r²SCAN run on lead gallium tantalum oxide (Pb₄GaTaO₈) (Cmmm, #65), pressure: 6 GPa finished: longest Pb–neighbour distance in the first coordination sphere = 2.752 Å, relative volume change = -3.850 %
HSE06 run on Pb3STeSe (C2/m), -2.4% biaxial strain in the (100) plane finished: longest Pb–neighbour distance in the first coordination sphere = 3.181 Å, out-of-plane strain ε_⊥ for the (100) orientation = 2.551 %